Calculated properties

Task: estimate the rev-vdW-DF2 result for In2 Se1 Te1 (#156) (P3m1 ordered phase, 17% dissimilar pairs).
Answer: configurational energy relative to the ordered P-6m2 structure containing 33% unlike pairs 0.993 meV per atom

Task: estimate the SG4 result for ZrNbGaC (P-3m1) (P3m1 order with 0% unlike pairs) (remark: doubtful: it includes the strain energy of another functional's geometry).
Answer: configurational energy relative to the ordered P-6m2 structure containing 33% unlike pairs 17.97 meV per atom

Task: estimate the DFT (LDA) result for Ga2TeSe (P3m1) (P3m1 order with 33% unlike pairs) (remark: doubtful: it includes the strain energy of another functional's geometry).
Answer: configurational energy relative to the ordered P-6m2 structure containing 33% unlike pairs 0.803 meV per atom